{"compound": "GaAl3As2Bi2", "space_group": "P3m1", "method": "r²SCAN", "theoretical density [g/cm^3]": 5.460, "average nearest-neighbor distance [Å]": 2.545, "lattice constant a [Å]": 4.240, "c lattice constant [Å]": 14.03, "average nearest-neighbor distance at the 4-coordinate Bi site [Å]": 2.688}
{"compound": "Ca3PtAl3Sn2", "space_group": "P-62m", "method": "PBEsol", "lowest zone-center optical phonon frequency (negative if imaginary) [cm⁻¹]": 79.71, "phonon-limited in-plane resistivity ρab at 300 K [μΩ·cm]": 23.77, "phonon-limited resistivity along the c axis at 300 K [μΩ·cm]": 27.75, "electron-phonon interaction constant lambda": 0.238, "electronic MFP λe (T = 300 K) [nm]": 11.88}
{"compound": "Ga2Al2P3Sb", "space_group": "R3m", "method": "PBEsol", "lowest zone-center optical phonon frequency (negative if imaginary) [cm⁻¹]": 45.39}
{"compound": "Zn5In2S8", "space_group": "I-4m2", "method": "r²SCAN", "lowest zone-center optical phonon frequency (negative if imaginary) [cm⁻¹]": 51.58, "average lattice thermal conductivity at 300 K [W m⁻¹ K⁻¹]": 9.812, "κL (⊥ c, 300 K) [W m⁻¹ K⁻¹]": 9.478, "c-axis component of the lattice thermal conductivity tensor at 300 K [W m⁻¹ K⁻¹]": 10.48, "average κL at 300 K (isotopically pure) [W m⁻¹ K⁻¹]": 10.01}